First-principles data

formula	space group	system	theory	remark	result
hashemite (BaCrO4)	-	gap: HSE06, wavelength: 589, thickness: 500	r²SCAN with independent particles and HSE06's gap, at 589 nm	-	refractive index n at 589 nm (below the direct band gap) 2.09; Δn at 589 nm (for hν < direct E_g) 0.044
CrVO4-III	-	temperature: 300, grain: 50, mass of: O, mass: 78.0	Boltzmann equation in the hybrid HSE06, with O's mass set to 78	without scattering by spins	HSE06 phonon thermal conductivity in the b direction at 300 K from Boltzmann transport theory with one element's mass artificially altered 15.10 W m-1 K-1; c-axis lattice thermal conductivity κ_l at T = 300 K from Boltzmann transport with the HSE06 hybrid functional and a modified mass for one element 14.97 W m-1 K-1; orientationally averaged lattice thermal conductivity κ_lat with boundary scattering in 50 nm grains and a modified mass for one element (HSE06-BTE, T = 300 K) 7.00 W m-1 K-1
Ga2BiAs	I-42d	-	r²SCAN+rVV10	-	Λ_50 at 300 K (phonon BTE, r2SCAN) 307.5 nm; relative weight of four-phonon processes in the scattering of heat-conducting phonons at 300 K (r2SCAN Boltzmann transport) 10.2 %
sphalerite (ZnS)	-	-	r²SCAN+rVV10	-	lattice thermal conductivity along the most conductive direction at 300 K (BTE, r2SCAN) 38.64 W m-1 K-1